With r2SCAN+rVV10, we obtain for Ge/Sn co-doped tetragonal ZrO2 (P42/nmc) with 6.25% Ge and 6.25% Sn on the cation sites (zero stress, one Zr28Ge2Sn2O64 special quasirandom structure (SQS)) an effective number of nearest neighbors of Ge of 4.0, a mean interatomic distance from Ge to its bonded neighbors of 1.787 angstrom, an effective number of nearest neighbors of Zr of 6.4, a mean interatomic distance from Zr to its bonded neighbors of 2.140 angstrom, an effective number of nearest neighbors of Sn of 6.2 and a mean interatomic distance from Sn to its bonded neighbors of 2.094 angstrom.

With r2SCAN+rVV10, we obtain for polar orthorhombic (Pca21) Hf0.75Zr0.25O2 with Ge on 3.12% of the cation sites (stress-free, one quasi-random Hf23Zr8GeO64 cell) an effective number of nearest neighbors of Ge of 5.7, a mean interatomic distance from Ge to its bonded neighbors of 1.932 angstrom, an effective number of nearest neighbors of Hf of 6.7, a mean interatomic distance from Hf to its bonded neighbors of 2.127 angstrom, an effective number of nearest neighbors of Zr of 6.7 and a mean interatomic distance from Zr to its bonded neighbors of 2.143 angstrom.

Calculations on Ge/Ce co-doped tetragonal Hf0.5Zr0.5O2 (P42/nmc) with 6.25% Ge and 6.25% Ce on the cation sites (zero stress, one Hf14Zr14Ge2Ce2O64 special quasirandom structure (SQS)) with r2SCAN+rVV10 yield an effective number of nearest neighbors of Ge of 4.0, a mean interatomic distance from Ge to its bonded neighbors of 1.790 angstrom, an effective number of nearest neighbors of Hf of 6.7, a mean interatomic distance from Hf to its bonded neighbors of 2.142 angstrom, an effective number of nearest neighbors of Zr of 6.9 and a mean interatomic distance from Zr to its bonded neighbors of 2.161 angstrom.